Calculated properties

Within r2SCAN+rVV10, the band of the wag of CH2 bonded to C and N (2 modes per cell) at the reacting site after the step Hf(NEtMe)4 → Hf(NEtMe)3* + NEtMe* on bare β-Si3N4(0001) (1.5 nm² cell) (remark: such values missed their lab check in r2SCAN+rVV10; the product may have lower forms) is found to have a harmonic wavenumber of the band's lowest mode of 1355 cm-1 and a harmonic wavenumber of the band's highest mode of 1384 cm-1.
Within r2SCAN+rVV10, the band of the antisymmetric C-H stretch of CH3 bonded to Si (16 modes per cell) on α-cristobalite SiO2(101) with 4.9 Si-CH3 per nm² (1.6 nm² per periodic cell) (remark: such values missed their lab check in r2SCAN+rVV10) is found to have a harmonic wavenumber of the band's lowest mode of 3106 cm-1 and a harmonic wavenumber of the band's highest mode of 3129 cm-1.
Within r2SCAN+rVV10, the band of the Si-N stretch of NH2 bonded to Si (mixed with the motion of the slab's own bonds; 2 modes per cell) at the reacting site before the step N-H* + HfCl4 → N-HfCl3* + HCl on Si(100)-(2×1) with coadsorbed NH$_2$ and H (one pair per dimer, all NH$_2$ along one edge of the dimer row) (1.2 nm² per periodic cell) is found to have a harmonic wavenumber of the band's lowest mode of 799 cm-1 and a harmonic wavenumber of the band's highest mode of 811 cm-1.
Within r2SCAN+rVV10, the band of the bend of OH bonded to three Al (the higher in wavenumber of 2 such; 5 modes per cell) on surface-hydroxylated α-Al$_2$O$_3$(1$\bar{1}$02) with both non-bridging (4.1 nm⁻²) and bridging (4.1 nm⁻²) OH (1.2 nm² per periodic cell) (remark: such values missed their lab check in r2SCAN+rVV10) is found to have a harmonic wavenumber of the band's lowest mode of 1239 cm-1 and a harmonic wavenumber of the band's highest mode of 1265 cm-1.
Within r2SCAN+rVV10, the band of the bend of OH bonded to Ge (3 modes per cell) at the reacting site before the step O-H* + Hf(NEtMe)4 → O-Hf(NEtMe)3* + HNEtMe on Ge(100)-(2×1) with coadsorbed OH and H (one pair per dimer, all OH along one edge of the dimer row) (1.3 nm² per periodic cell) is found to have a harmonic wavenumber of the band's lowest mode of 924 cm-1 and a harmonic wavenumber of the band's highest mode of 950 cm-1.